DFT results

reaction Rh(CH2CHCHCH2)(Cp)* → Rh(cyclo[CCHCHCHCH])(CH2CHCHCH2)* + H* on Rh(111) precovered with 10.2 O per nm², supercell area of 1.57 nm²
functional: optB88-vdW//rev-vdW-DF2
remark: the same calculation in rev-vdW-DF2 missed its lab check on clean surfaces' barriers; only an estimate, as no saddle converged
transition-state energy relative to the gas-phase reactant: -0.82 eV
ΔETS relative to the clean surface (gas-phase reference for both): 1.41 eV

HF-treated Si(111) (starting termination of one H per top Si, uptake of 3.5 HF per nm²), recoil ejection of SiH2F from the surface, surface-normal impulse toward the vacuum on all of SiH2F, linked to the slab by 1 Si–Si bond, its Si located 0.64 Å below the uppermost atom, 1.15 nm² cell at 0 K
functional: r²SCAN molecular dynamics
remark: not checked against measurements
estimated outward kinetic energy Ek retained by SiH2F after ejection by a recoil of 4.737 eV: 0.05 eV
estimated outward kinetic energy Ek retained by SiH2F after ejection by a recoil of 4.842 eV: 0.20 eV
estimated outward kinetic energy Ek retained by SiH2F after ejection by a recoil of 5.613 eV: 1.30 eV